At the DFT (PBEsol) level, RuTcVNb (F-43m, no. 216) shows a density ρ of 9.86 g/cm³, a formation energy ΔEcp relative to the most competing phases of 65 meV atom⁻¹ and a total density of states (TDOS) at EF of 1.03 per eV per atom.

According to r2SCAN meta-GGA, Hf5PtBa6O18 (R-3m, no. 166) has a density ρ of 8.16 g/cm³, a formation energy ΔEcp relative to the most competing phases of 34 meV atom⁻¹ and an atomization energy per atom of 6.66 eV atom⁻¹.

At the r2SCAN meta-GGA level, Be4SeO7 (P63mc, no. 186) shows a density ρ of 3.73 g/cm³, a formation energy ΔEcp relative to the most competing phases of 90 meV atom⁻¹ and an atomization energy per atom of 5.25 eV atom⁻¹.

At the r2SCAN meta-GGA level, AgCuGeSe3 (Cc) shows a density ρ of 5.66 g/cm³, a formation energy ΔEcp relative to the most competing phases of 20 meV atom⁻¹ and an atomization energy per atom of 3.30 eV atom⁻¹.

At the r²SCAN+U level, hexagonal NiSrO3 shows a density ρ of 5.44 g/cm³ and a formation energy ΔEcp relative to the most competing phases of 17 meV atom⁻¹.

According to r2SCAN meta-GGA, BaPd5 (P6/mmm) has a density ρ of 9.58 g/cm³, a formation energy ΔEcp relative to the most competing phases of -15 meV atom⁻¹, an atomization energy per atom of 4.12 eV atom⁻¹ and a total density of states (TDOS) at EF of 0.91 per eV per atom. In experiments on it, the density is 9.66 g/cm³ (CaCu5 type, X-ray density, X-ray powder diffraction).

At the r2SCAN meta-GGA level, Fe4PaP12 (Im-3, no. 204) shows a density ρ of 5.88 g/cm³, a formation energy ΔEcp relative to the most competing phases of -17 meV atom⁻¹ and an atomization energy per atom of 4.42 eV atom⁻¹.

At the r2SCAN meta-GGA level, CoFe2P6 (P2/m, no. 10) shows a density ρ of 5.17 g/cm³, an atomization energy per atom of 4.27 eV atom⁻¹ and a total density of states (TDOS) at EF of 0.147 per eV per atom.

According to r2SCAN meta-GGA, Ti2O3F2 (I41/amd, no. 141) has a density ρ of 3.41 g/cm³, a formation energy ΔEcp relative to the most competing phases of 40 meV atom⁻¹ and an atomization energy per atom of 6.22 eV atom⁻¹.

According to r2SCAN meta-GGA, YRuSi3 (Cmmm) has a density ρ of 5.08 g/cm³, an atomization energy per atom of 5.50 eV atom⁻¹ and a total density of states (TDOS) at EF of 0.513 per eV per atom.

According to r2SCAN meta-GGA, Pt3CuBS5 (P2221, no. 17) has a density ρ of 8.09 g/cm³, a formation energy ΔEcp relative to the most competing phases of 13 meV atom⁻¹ and an atomization energy per atom of 4.68 eV atom⁻¹.

At the DFT (PBEsol) level, Nb3La2O9 (Imma, no. 74) shows a density ρ of 6.13 g/cm³ and a total density of states (TDOS) at EF of 0.31 per eV per atom.

According to r²SCAN+U, K3CoO4 (P213) (no spin) has a density ρ of 2.93 g/cm³.

According to r²SCAN+rVV10, SnCuAgTe3 (P21/m, no. 11) has a density ρ of 7.15 g/cm³, a formation energy ΔEcp relative to the most competing phases of 84 meV atom⁻¹, an atomization energy per atom of 3.13 eV atom⁻¹ and a total density of states (TDOS) at EF of 0.46 per eV per atom.

At the r²SCAN+rVV10 level, γ-In2Se3 (P61) shows a density ρ of 5.35 g/cm³, a formation energy ΔEcp relative to the most competing phases of -21 meV atom⁻¹ and an atomization energy per atom of 3.34 eV atom⁻¹. As measured, In2Se3 (phase not stated) has a density of 5.67 g/cm³ (300 K) and a cohesive energy of 3.05 eV per atom (heats of formation).

At the r2SCAN meta-GGA level, Be3MoN4 (P-43m) shows a density ρ of 4.20 g/cm³ and an atomization energy per atom of 5.42 eV atom⁻¹.